Calculated properties

crystal	space group	method	cell volume per atom [Å3/atom]
As2 Sn3 Te6	R-3m	r²SCAN+rVV10	29.8